formula; space group; system; theory; remark; result
gaseous Ti(OtBu)2; -; name: bis(tert-butoxo)titanium; ωB97X-D3(BJ); -; "distance from the titanium centre to a ligand oxygen atom 1.818 angstrom; ∠O–Ti–O 166 °"
clean (100) surface of TiN; -; "reaction [C5H7O2]* + MoOCl4 → Cl* + [C5H7O2]MoOCl3* at a full inhibitor layer of acetylacetone (enol) (bound by Hacac → C5H7O2* + ½ H2; 3.4 per nm²), A = 1.78 nm², P = 10 Pa"; transition-state theory on rev-vdW-DF2//r2SCAN+rVV10; "not checked against measurements; each molecule is taken to wait as the bound ion; from a constrained structure, not a true saddle; its electronic state is in doubt; the adsorbed precursor is ionized, so this holds only at about one per cell; the top may be a constrained point on the way into the layer; with estimated vibrations"; log10[k(400 °C)/s⁻¹] for the adsorbed precursor state reacting -6.2
the gas-phase reaction Zn(EtCp)2 → Zn(EtCp) + EtCp; -; -; ωB97M(2)//PBE0-D3(BJ); not checked against measurements; bond dissociation enthalpy at 298 K 251.6 kJ/mol
Rh; Fm-3m; interstitial H, under 1 bar of H2, if no compound forms; r2SCAN+rVV10 on rescaled r2SCAN geometries; -; "log10 of the hydrogen solubility (atoms per host atom) at 100 °C -5.7; log10 of the hydrogen solubility (atoms per host atom) at 400 °C -4.6; log10 of the hydrogen solubility (atoms per host atom) at 800 °C -4.0"
clean W(110) surface; -; "reaction [C5H14NSi]* + HfCp2Me2 → Me* + [C5H14NSi]Hf(C5H5)2Me* (HfCp2Me2 = bis(cyclopentadienyl)dimethylhafnium) at a full inhibitor layer of (dimethylamino)trimethylsilane (bound by SiMe3(NMe2) → SiC5H14N* + ½ H2; 2.0 per nm²), A = 1.48 nm², P = 10 Pa"; transition-state theory on optB88-vdW//r2SCAN+rVV10; "not checked against measurements; from a constrained structure, not a true saddle; other bonds change too; the product can fall back, so it assumes a further step that takes 1 s; with estimated vibrations"; "log10 of the site-normalised net rate (s⁻¹) at 150 °C, parallel reactions not considered -17.7; log10 of the site-normalised net rate (s⁻¹) at 250 °C, parallel reactions not considered -15.1; log10 of the site-normalised net rate (s⁻¹) at 350 °C, parallel reactions not considered -14.5"
A-La2O3; -; Gd_La, chemical potentials referenced to the elemental phases; DFT-HSE06; "a hybrid suits this metal reservoir poorly; the guest's 4f shell is frozen; not checked against measurements"; "defect formation enthalpy with the Fermi energy at midgap 0.07 eV; ground-state defect charge for E_F − E_V = E_g/2 0.00 e; formation energy E_f of the defect with charge +2 for a Fermi level at the top of the valence band -1.78 eV; formation energy E_f of the defect with charge 0 for a Fermi level at the top of the valence band 0.07 eV; formation energy E_f of the defect with charge -1 for a Fermi level at the top of the valence band 5.04 eV"
aqueous equilibrium [Ce(H2O)9]⁴⁺ + HO2⁻ ⇌ [Ce(HO2)(H2O)7]³⁺ + 2 H2O; -; ligand, in any protonation state: peroxide; ωB97M-V/SMD//B3LYP-D4 with no outer waters; "this method missed its lab check; the method's mean absolute error on like measurements is 8.1 log units"; "log K for binding at 25 °C 30.9; standard Gibbs energy of reaction (Δ_rG°) at 25 °C -176.2 kJ/mol"
cubic Y2O3; -; H_i–O_i pair, charge -1, atom: Y with 1 H at 2.12 Å and 7 O at 2.28 to 2.42 Å, 2.1 Å from the defect; r2SCAN ΔSCF; such values missed their lab check, which had only other elements; "ΔE_B(Y 3d) relative to the same site in the perfect lattice -0.21 eV; Y 3d BE shift referenced to the mean over Y sites in the pristine host -0.24 eV; initial-state term of ΔE_B(Y 3d) (defective minus perfect crystal, same site) -0.17 eV; screening contribution to the Y 3d binding-energy shift with respect to the corresponding site in the pristine crystal -0.04 eV"
an O vacancy in a stack of amorphous HfO2 between W(110) electrodes with 6.2 more O per nm²; -; 1.4 Å from the electrode's outer plane at interface 2, at a site bonded to 1 Hf + 3 W, 8.8×10¹³ per cm²; DFT-r2SCAN; one site in one model; "ΔN_Bader of the electrode due to the defect (positive for electrons gained) 1.12; d_min(W–W) across the vacancy 2.64 angstrom"
Al7BN8; Cm; Zn on Al's site, an ordered alloy, on the 4b site with 4 N neighbours at a mean 1.90 Å, with the pure elements as reservoirs; rev-vdW-DF2 with HSE06 band edges; not checked against measurements; "defect formation enthalpy with the Fermi energy at midgap 3.10 eV; ground-state defect charge for E_F − E_V = E_g/2 -1 e"
BH* dissociation to B* and H* on the Ru(0001) surface; -; -; optB88-vdW//rev-vdW-DF2; the same calculation in rev-vdW-DF2 missed its lab check; intrinsic activation energy of the surface step, from the adsorbed reactant 0.36 eV
ZnInGaO4; R3m; Zr_Zn; HSE06 + a hydrogenic model with r2SCAN's band mass; "less sure for a partly filled d or f shell; the host's gap may be too narrow"; "double donor level (2+/+) above E_v 2.93 eV; double donor level (2+/+) below E_c 0.11 eV; donor level (+/0) above E_v 3.01 eV; donor level (+/0) below E_c 0.03 eV"